First-principles data

WMo2Re2S10, ultrathin sheet, +3.6% equibiaxial in-plane strain | GGA-PBE | EA 4.53 eV
ordered W0.5Mo0.5Se2, ultrathin sheet, uniaxially strained by +2.25% along a shortest lattice vector | GGA-PBE | EA 3.87 eV
HfSSe, sheet, -1% biaxial strain in its plane | DFT-LDA | EA 5.36 eV
BiSbTe3, ultrathin sheet, -1% equibiaxial in-plane strain | PBE0@PBE (remark: doubtful) | EA 3.65 eV